Si0.5Ge0.5(100)(2×1) with one Cl per dimer atom, etch step (*Ge)SiCl3 + Cl(g) → *Ge• + SiCl4(g) (Cl• breaking the last Si-Ge back bond, from the Si side; once the site has reacted with 2 Cl2), at a site where one Si atom starts bonded to Cl at 2.07, Cl at 2.07, Cl at 2.09, Cl at 2.68, Ge at 2.55 Å, 1.22 nm² cell
functional: r2SCAN+rVV10
remark: includes the strain of a crowded layer; one random arrangement of the alloy
interatomic Si-Cl distance in the activated complex (bond made by the reaction): 2.94 Å
silicon-germanium distance in the transition-state geometry, for the bond that breaks: 2.70 Å
lower bound on the imaginary frequency of the transition state: 254 cm-1